With r²SCAN, we obtain for Re at the Σ19 (116) symmetric tilt grain boundary about [1-10] in bcc Mo (solute at the Mo site with the most free volume, 1 atom per 0.61 nm²) (remark: this method missed its lab check) an E_seg vs. substitutional solute in bulk Mo (E_seg < 0: segregation favored) of 0.13 eV.